Calculated properties

| formula | symmetry | functional | lowest optical-branch frequency at the BZ center (negative for an imaginary mode) [cm^-1] |
|---|---|---|---|
| CdHgSe2 | P-4m2, no. 115 | GGA-PBEsol | 25.74 |
| Ag2CaO2 | C2/c, no. 15 | MACE-MPA-0 (machine-learned potential) | 40.14 |